Calculated properties

layered RhLiO2 (No. 166), 300 K by r²SCAN => cutoff frequency for 50% of the phonon heat transport in 100 nm grains 139 1/cm, cutoff frequency for 90% of the phonon heat transport in 100 nm grains 427 1/cm